Calculations on FeSbO$_{3}$ in Cmc2$_{1}$ with r²SCAN+U, an upper bound yield a polar well depth of 237.3 meV/atom and a polarisation switching energy barrier E$_{b}$ of 237.3 meV/atom.